Relaxed structures from a DFT study of an O vacancy near the interface of orthorhombic Hf0.5Zr0.5O2(100) on amorphous Al2O3

They can include metastable forms and reference structures, such as a clean host or a free molecule. Learned potentials proposed many of the starting structures, and made any amorphous part.

A reaction's end (Al54H2Hf25O180Zr25, charge +2), relaxed in HSE06:
286
Lattice="11.3069 0 0 0.0483 11.343 0 0 0 24.4208" pbc="T T T"
O 6.214 1.587 0.11
O 7.108 3.965 0.084
O 3.616 8.173 0.113
O 7.512 8.693 0.108
O 4.489 10.764 0.098
O 1.389 3.394 0.188
O 4.698 4.491 0.233
O 8.623 6.114 0.165
O 10.068 10.081 0.378
O 8.952 2.184 0.464
O 11.131 6.465 0.517
O 1.813 10.991 0.515
Zr 6.415 11.097 0.939
Zr 4.145 6.38 1.049
Zr 1.914 1.636 1.14
Zr 8.868 4.261 1.145
Zr 11.098 8.326 1.22
Hf 1.072 5.07 1.416
Hf 9.866 0.621 1.539
Hf 5.541 3.038 1.462
Hf 7.546 7.22 1.496
Hf 3.245 9.728 1.459
O 3.78 1.822 1.818
O 8.159 10.959 1.964
O 10.645 4.048 2.077
O 1.534 8.609 2.07
O 5.922 6.196 2.239
O 9.448 7.929 2.415
O 0.411 1.145 2.489
O 2.795 5.648 2.522
O 5.083 10.219 2.472
O 7.307 3.417 2.57
O 6.056 1.218 2.707
O 3.854 8.006 2.733
O 1.623 3.404 2.791
O 8.364 5.676 2.789
O 10.564 10.289 2.85
O 0.381 6.414 3.097
O 7.101 8.554 3.103
O 2.648 10.955 3.114
O 9.395 1.778 3.199
O 4.882 3.956 3.215
Zr 4.348 0.639 3.711
Zr 8.799 9.663 3.687
Zr 11.143 2.896 3.765
Zr 6.588 5.133 3.847
Zr 2.113 7.428 3.772
Hf 7.557 1.85 4.06
Hf 3.073 4.088 4.102
Hf 9.881 6.378 4.057
Hf 5.327 8.656 4.077
Hf 0.803 10.901 4.08
O 3.195 2.027 4.638
O 0.962 8.868 4.649
O 7.732 11.121 4.629
O 10.02 4.351 4.665
O 5.459 6.623 4.708
O 0.162 1.286 5.122
O 2.421 5.831 5.119
O 9.224 8.108 5.082
O 4.699 10.396 5.125
O 6.944 3.543 5.182
O 5.815 1.304 5.37
O 1.317 3.551 5.405
O 8.101 5.839 5.375
O 3.56 8.129 5.379
O 10.383 10.376 5.415
O 8.86 2.045 5.809
O 4.353 4.307 5.84
O 11.137 6.585 5.803
O 6.629 8.866 5.808
O 2.098 11.094 5.835
Zr 1.961 1.789 6.384
Zr 8.756 4.093 6.383
Zr 4.236 6.368 6.387
Zr 11.021 8.634 6.362
Zr 6.522 10.904 6.366
Hf 9.993 0.627 6.685
Hf 5.502 2.883 6.722
Hf 0.967 5.151 6.698
Hf 7.765 7.426 6.695
Hf 3.265 9.699 6.728
O 3.788 1.734 7.316
O 10.584 4.009 7.301
O 6.084 6.284 7.26
O 1.537 8.594 7.307
O 8.337 10.827 7.289
O 0.463 1.117 7.73
O 7.271 3.422 7.746
O 2.731 5.67 7.698
O 9.533 7.962 7.756
O 5.058 10.211 7.81
O 6.155 1.16 8.026
O 1.618 3.391 8.041
O 8.457 5.683 7.985
O 3.905 7.957 7.995
O 10.678 10.195 7.995
O 9.423 1.791 8.453
O 4.922 4.006 8.487
O 0.384 6.296 8.457
O 7.185 8.531 8.474
O 2.704 10.819 8.516
Zr 4.399 0.596 9.021
Zr 11.107 2.884 9.013
Zr 6.644 5.174 8.995
Zr 2.116 7.377 8.975
Zr 8.904 9.692 9.002
Hf 3.109 4.014 9.319
Hf 9.882 6.385 9.35
Hf 0.818 10.837 9.269
Hf 7.623 1.901 9.358
Hf 5.382 8.598 9.37
O 5.417 6.566 9.844
O 7.777 11.185 9.899
O 3.239 1.987 9.952
O 10.076 4.366 10.004
O 0.984 8.829 9.967
O 2.489 5.73 10.224
O 0.185 1.212 10.297
O 7.081 3.615 10.313
O 9.283 8.125 10.419
O 8.088 5.884 10.554
O 3.538 8.054 10.618
O 4.74 10.362 10.56
O 10.324 10.431 10.596
O 5.808 1.375 10.703
O 1.317 3.51 10.699
O 6.714 8.912 11.075
O 8.89 2 11.159
O 11.128 6.632 11.191
O 2.053 10.963 11.182
O 4.389 4.212 11.252
Zr 1.866 1.633 11.482
Zr 6.689 10.919 11.546
Zr 8.632 4.136 11.648
Zr 4.141 6.265 11.595
Zr 11.018 8.758 11.631
Hf 0.819 5.076 11.89
Hf 3.192 9.529 11.945
Hf 7.847 7.386 11.96
Hf 10.067 0.635 12.155
Hf 5.278 2.697 12.239
O 5.941 6.671 12.388
O 10.465 4.133 12.652
O 2.389 5.987 12.7
O 8.485 10.691 12.689
O 3.382 1.943 12.77
O 1.52 8.543 12.782
H 5.398 9.486 12.846
O 0.426 1.67 12.92
O 7.093 3.252 12.96
O 8.303 5.677 13.118
O 9.593 8.084 13.13
H 5.174 10.173 13.097
O 11.185 10.353 13.079
O 5.957 0.64 13.212
O 3.938 7.782 13.34
O 7.229 8.344 13.764
O 9.478 1.945 13.895
Al 10.994 2.998 13.95
O 1.375 3.93 13.868
O 3.065 10.334 13.87
Al 5.639 7.513 14.001
Al 2.19 7.159 14.051
Al 8.622 9.498 14.066
Al 2.84 2.88 14.18
O 4.405 3.705 14.175
Al 1.27 9.918 14.178
Al 7.959 2.656 14.358
O 0.344 6.441 14.509
Al 10.154 7.353 14.733
Al 7.729 5.622 14.78
Al 6.331 0.275 14.894
O 5.952 5.939 14.865
Al 4.455 5.053 15.262
O 2.8 5.809 15.299
O 1.812 8.457 15.277
Al 4.021 9.796 15.293
O 7.727 10.504 15.265
O 8.162 4.047 15.423
Al 0.989 4.992 15.405
O 10.053 9.054 15.354
O 6.977 1.761 15.459
O 2.196 2.13 15.524
O 5.204 8.446 15.498
O 10.842 3.874 15.594
O 0.833 10.949 15.618
O 8.887 6.603 15.712
O 4.984 11.217 15.832
Al 1.603 0.936 16.546
Al 10.998 9.984 16.555
Al 9.42 3.912 16.701
O 3.148 9.944 16.78
O 4.404 4.833 17.008
Al 2.163 8.576 17.046
Al 8.178 10.271 16.964
Al 6.094 8.122 17.055
Al 7.338 1.968 17.163
O 1.192 5.253 17.224
O 9.084 2.265 17.314
O 7.833 8.593 17.319
O 6.62 6.432 17.447
O 9.777 10.871 17.398
Al 2.928 5.633 17.582
Al 4.31 11.06 17.583
O 7.25 0.274 17.723
Al 8.54 6.852 17.694
O 0.405 1.308 17.794
O 6.449 3.214 17.825
O 3.132 7.353 17.794
O 0.647 9.132 17.78
O 2.8 0.775 17.852
Al 5.928 4.828 17.937
O 5.352 9.433 17.947
O 9.006 5.054 17.976
Al 10.044 1.105 18.334
O 10.305 7.137 18.273
Al 0.21 5.861 18.594
O 5.054 0.329 19.046
Al 1.62 1.107 19.192
Al 11.312 8.333 19.31
O 3.104 5.35 19.372
Al 6.881 0.131 19.452
O 1.22 7.026 19.453
Al 5.017 9.213 19.641
O 5.85 4.91 19.694
O 7.979 6.789 19.716
O 10.213 2.165 19.807
O 1.679 2.859 19.759
O 10.862 4.762 19.791
Al 3.061 7.25 19.814
O 8.857 0.222 19.875
O 5.007 7.474 19.878
O 3.232 9.2 19.861
Al 9.051 5.146 19.969
O 0.523 11.176 19.982
O 9.803 8.909 20.14
O 8.111 3.725 20.325
Al 3.059 3.874 20.293
O 6.848 1.632 20.37
O 4.455 2.829 20.384
Al 0.098 3.236 20.441
Al 6.309 6.434 20.355
O 6.437 10.043 20.359
O 2.739 0.54 20.509
Al 4.409 1.081 20.487
Al 6.28 3.371 20.535
Al 8.62 2.019 20.638
Al 10.256 10.584 20.664
Al 2.046 10.235 20.756
O 0.802 8.938 20.968
Al 8.896 7.698 21.158
O 9.316 6 21.575
O 3.024 7.179 21.809
O 4.982 0.292 21.981
O 2.513 4.299 21.967
O 7.729 8.708 22.041
O 0.226 2.777 22.143
O 6.413 6.246 22.09
Al 6.309 10.305 22.116
O 6.259 3.506 22.328
O 8.755 2.061 22.4
O 0.462 6.36 22.447
Al 0.261 8.115 22.415
O 2.768 10.097 22.425
O 10.269 10.577 22.41
O 5.286 8.892 22.54
Al 2.119 5.908 22.659
Al 3.586 8.558 22.81
Al 1.795 2.986 22.944
O 9.857 7.994 22.901
Al 3.625 0.133 23.129
Al 6.579 7.78 23.113
Al 10.055 6.006 23.301
O 2.732 1.603 23.407
Al 7.339 2.483 23.444
Al 10.193 2.477 23.419
Al 6.062 4.975 23.425
Al 8.832 9.583 23.409
O 7.421 10.874 23.39
O 10.034 4.23 23.788
O 0.801 8.947 23.832
Al 0.231 10.684 23.819
O 11.133 1.099 24.239
O 5.923 6.686 24.343
O 2.418 5.833 24.383
